Q: What does r2SCAN give for orthorhombic La2Ni5Si4 (Fmmm)?
A: The ε2^inter(3 eV) is 9.5 and the ε2^inter(5 eV) is 10.